First-principles data

* Ti6ZnTe2 [#189]: r²SCAN width of the hyperbolic frequency range 0.00 eV, average interband contribution to Im(ε) in the 800–2500 nm range 44
* Y3RuRh2 [#123]: r²SCAN width of the hyperbolic frequency range 0.00 eV, average interband contribution to Im(ε) in the 800–2500 nm range 32
* YSc3Cu4 [#123]: r²SCAN width of the hyperbolic frequency range 0.00 eV, average interband contribution to Im(ε) in the 800–2500 nm range 29
* La3Mg [#139]: r²SCAN width of the hyperbolic frequency range 0.00 eV, average interband contribution to Im(ε) in the 800–2500 nm range 55
* Ca2Pd4CuAs3 [#115]: r²SCAN width of the hyperbolic frequency range 0.00 eV, average interband contribution to Im(ε) in the 800–2500 nm range 26
* Ba2PdAu2 [#12]: r²SCAN width of the hyperbolic frequency range 0.00 eV, average interband contribution to Im(ε) in the 800–2500 nm range 19
* SrY5Te6 [#12]: r2SCAN+rVV10 width of the hyperbolic frequency range 0.00 eV, average interband contribution to Im(ε) in the 800–2500 nm range 9.3
* MgRu2Si2 [#139]: r²SCAN width of the hyperbolic frequency range 0.00 eV, average interband contribution to Im(ε) in the 800–2500 nm range 19
* LaNiRh2Ga4 [#166]: r²SCAN width of the hyperbolic frequency range 0.00 eV, average interband contribution to Im(ε) in the 800–2500 nm range 36
* Y2Co2Ag [#127]: r²SCAN width of the hyperbolic frequency range 0.00 eV, average interband contribution to Im(ε) in the 800–2500 nm range 39
* SrAuZn3 [#107]: r²SCAN width of the hyperbolic frequency range 0.00 eV, average interband contribution to Im(ε) in the 800–2500 nm range 37
* Sc3RhZn8 [#160]: r²SCAN width of the hyperbolic frequency range 0.00 eV, average interband contribution to Im(ε) in the 800–2500 nm range 44
* VMoP [#62]: r²SCAN width of the hyperbolic frequency range 0.00 eV, average interband contribution to Im(ε) in the 800–2500 nm range 59
* FeNi3 [#187]: r²SCAN width of the hyperbolic frequency range 0.00 eV, average interband contribution to Im(ε) in the 800–2500 nm range 37
* Pd2TaGa [#123]: r²SCAN width of the hyperbolic frequency range 0.00 eV, average interband contribution to Im(ε) in the 800–2500 nm range 28
* Y3Pd4Zn2 [#12]: r²SCAN width of the hyperbolic frequency range 0.00 eV, average interband contribution to Im(ε) in the 800–2500 nm range 39
* Sr2NiIr2 [#71]: r²SCAN width of the hyperbolic frequency range 0.56 eV, average interband contribution to Im(ε) in the 800–2500 nm range 15
* La3CoZn [C2/m]: r²SCAN width of the hyperbolic frequency range 0.00 eV, average interband contribution to Im(ε) in the 800–2500 nm range 49
* La2Pd4Ga3Sb [#115]: r²SCAN width of the hyperbolic frequency range 0.00 eV, average interband contribution to Im(ε) in the 800–2500 nm range 41
* MgRhZn [#74]: r²SCAN width of the hyperbolic frequency range 0.00 eV, average interband contribution to Im(ε) in the 800–2500 nm range 28
* Ni8Sn2Sb [#71]: r²SCAN width of the hyperbolic frequency range 0.00 eV, average interband contribution to Im(ε) in the 800–2500 nm range 37
* TiP-type ZrAs: r²SCAN width of the hyperbolic frequency range 0.00 eV, average interband contribution to Im(ε) in the 800–2500 nm range 35
* Mg8Au2Ga [Immm]: r²SCAN width of the hyperbolic frequency range 0.00 eV, average interband contribution to Im(ε) in the 800–2500 nm range 36
* ScMgHf [#129]: r²SCAN width of the hyperbolic frequency range 0.00 eV, average interband contribution to Im(ε) in the 800–2500 nm range 47
* Ti2Zn2C [#166]: r²SCAN width of the hyperbolic frequency range 0.00 eV, average interband contribution to Im(ε) in the 800–2500 nm range 51
* Hf2ZrCu6 [#191]: r²SCAN width of the hyperbolic frequency range 0.00 eV, average interband contribution to Im(ε) in the 800–2500 nm range 47
* NbPdGa [#194]: r²SCAN width of the hyperbolic frequency range 0.00 eV, average interband contribution to Im(ε) in the 800–2500 nm range 33
* Ca3Zn3Al [#63]: r²SCAN width of the hyperbolic frequency range 0.00 eV, average interband contribution to Im(ε) in the 800–2500 nm range 43
* LaMgGa2Al2 [#164]: r²SCAN width of the hyperbolic frequency range 0.00 eV, average interband contribution to Im(ε) in the 800–2500 nm range 55
* ScAu2In2 [#59]: r²SCAN width of the hyperbolic frequency range 0.10 eV, average interband contribution to Im(ε) in the 800–2500 nm range 30
* BaY2Mg3 [P4/mmm]: r²SCAN width of the hyperbolic frequency range 0.00 eV, average interband contribution to Im(ε) in the 800–2500 nm range 29
* ScZrAl [#107]: r²SCAN width of the hyperbolic frequency range 0.00 eV, average interband contribution to Im(ε) in the 800–2500 nm range 38